Calculated properties

We ran r2SCAN+rVV10//rev-vdW-DF2 on HCOOH* dissociation to CHOH* + O* on Cl/Mo(110) with 5.3 Cl atoms/nm² (1.12 nm² cell) (remark: not checked against measurements; the layer rearranges into a higher form than its reference, and a lower one may exist) and found that its ΔE_rxn (species adsorbed separately) is -1.08 eV.
When decomposition of adsorbed CCHCH(O)CCC to adsorbed CCCCHO and adsorbed CHC on the Ru(10-11) surface is calculated with rev-vdW-DF2 (remark: not checked against measurements), the ΔE_rxn (species adsorbed separately) is -0.65 eV.